Computed values

- C20H8F6O6 [P-1]: r²SCAN+rVV10 shifted to the HSE06 gap onset of direct absorption at 1 per μm 4.82 eV, computed onset above band gap 0.14 eV, onset of direct absorption at 10 per μm 4.99 eV, direct absorption at 589 nm 0.00 per μm, efficiency of an ideal solar cell 0.5 μm thick by direct absorption 0.0 %
- Al7C3N3 [P63mc]: r²SCAN interband ε2 (0.5 eV) 2.6, interband ε2 (0.75 eV) 1.7, interband ε2 (1 eV) 0.16, interband ε2 (1.25 eV) 0.11, interband ε2 (1.5 eV) 0.12, interband ε2 (2 eV) 0.37
- Zr₆ZnN [P1̄]: r²SCAN mean interband ε2 from 800 to 2500 nm 41
- Zr₆ZnTe₂ [P6̄2m]: r²SCAN electrons per atom (filled shells, Zr 4d) 3.3, band centre from the Fermi level (filled shells, Zr 4d) -1.84 eV, electrons per atom (filled shells, Zn 3d) 9.9, band centre from the Fermi level (filled shells, Zn 3d) -7.40 eV, electrons per atom (filled shells, Te 5s) 1.6, band centre from the Fermi level (filled shells, Te 5s) -13.30 eV
- Y3Al4Ge2 [C2/m]: r²SCAN field gradient Vzz (Ge) -1.78 ×10²¹ V/m², field gradient's asymmetry (Ge) 0.23, quadrupole coupling size (Ge) 8.44 MHz, highest NQR line (Ge) 1.40 MHz
- Ca₃Rh₆Ge₅ [Pmmn]: r²SCAN plasma frequency 2.97 eV, rms Fermi velocity 4.29 ×10⁵ m/s, resistivity times mean free path 25.3 ×10⁻¹⁶ Ω m², lowest plasma frequency 1.60 eV, highest plasma frequency 4.11 eV, resistivity times mean free path along best axis 13.7 ×10⁻¹⁶ Ω m²
- Y3Ni4Zn7 [C2/m]: r²SCAN electrons per atom (filled shells, Y 4d) 2.6, band centre from the Fermi level (filled shells, Y 4d) -2.40 eV, electrons per atom (filled shells, Ni 3d) 9.0, band centre from the Fermi level (filled shells, Ni 3d) -1.73 eV, electrons per atom (filled shells, Zn 3d) 9.9, band centre from the Fermi level (filled shells, Zn 3d) -7.38 eV
- C₄H₁₂N₁₂Na₂O₆ [C2/m]: r²SCAN+rVV10 shifted to the HSE06 gap refractive index at long wavelengths 1.71, electronic permittivity 2.92, refractive index at 589 nm 1.76, birefringence at long wavelengths 0.471, birefringence at 589 nm 0.538, Abbe number 18
- Y₂FeO₅ [Pnma]: r²SCAN+U magnetisation 0.44 T, spin polarisation at Fermi level 100 %
- BaInSn3 [Cmcm]: r²SCAN energy of formation -0.4 eV/atom
- Nb₅Mo₄Ni [P4/mmm]: r²SCAN computed band gap 0.0 eV
- YPd₂Zn₂ [P2₁/m]: r²SCAN shear modulus 20.8 GPa, Young's modulus 58.0 GPa, Poisson ratio 0.40, density 8.10 g/cm³, hydrostatic bulk modulus 89.2 GPa, universal anisotropy index 5.1
- CaCu₃Al₂ [Cmmm]: r²SCAN interband ε2 (3 eV) 9.6, interband ε2 (5 eV) 6.1
- YCu₆O₈ [Fm3̄m]: r²SCAN states at the Fermi level 0.087 per eV per atom
- Rh₃GeBi₂ [Cmc2₁]: r²SCAN absorption of a small sphere in water (400 to 700 nm) 13 μm²/μm³, absorption of a small sphere in water (700 to 1350 nm) 4.7 μm²/μm³
- Y₅PtIn₄ [P4/mmm]: r²SCAN volume 25 Å³/atom